Calculated properties

MgIrCuZn (Pmmm, no. 47) was studied in r2SCAN meta-GGA, where its reflectance (λ = 450 nm) equals 50 %, its reflectance (λ = 550 nm) equals 51 %, its reflectance (λ = 633 nm) equals 55 % and its reflectance (λ = 650 nm) equals 56 %. Pt$_5$Au$_3$ (Cmmm, no. 65) was studied in r2SCAN meta-GGA, where its Fermi-level density of states equals 0.88 per eV per atom.